Computed values

the reactant complex of the gas-phase insertion WOCl4 + SiF2 → WO(SiClF2)Cl3, singlet | PBE0-D3(BJ)//ωB97X-D3(BJ) (remark: not checked against measurements) | relative enthalpy at 298 K (vs. separated reactants): -31.2 kJ mol⁻¹
the reactant complex of the gas-phase abstraction SiH(CH3)3 + O → Si(CH3)3 + OH, triplet | ωB97M-V//ωB97X-D3(BJ) (remark: not checked against measurements) | relative enthalpy at 298 K (vs. separated reactants): -6.4 kJ mol⁻¹
reactant complex of the gas-phase ligand exchange Pt(MeCp)(CH3)3 + AlI3 → Pt(MeCp)(CH3)2I + Al(CH3)I2, spin-zero state | ωB97M-V//ωB97X-D3(BJ) (remark: not checked against measurements) | relative enthalpy at 298 K (vs. separated reactants): -97.6 kJ mol⁻¹
reactant complex of the gas-phase ligand exchange Rh(acac)(cod) + Al(CH3)3 → Rh(CH3)(cod) + Al(acac)(CH3)2, singlet; acac: acetylacetonate, cod: 1,5-cyclooctadiene | ωB97M-V//ωB97X-D3(BJ) (remark: not checked against measurements) | relative enthalpy at 298 K (vs. separated reactants): -75.0 kJ mol⁻¹